Computed values

Calculations on CoMnCrO4 [P4122] with r²SCAN+U shifted to the HSE06 gap yield a direct optical absorption onset E_onset at 1 μm⁻¹ of 3.36 eV, a computed excess of the optical onset over the energy gap of 0.21 eV, a direct optical absorption onset E_onset at 10 μm⁻¹ of 3.65 eV, an α at 589 nm (direct transitions only) of 0.00 per μm and an ideal solar cell efficiency η (thickness L = 0.5 μm, direct absorption) of 1.8 %.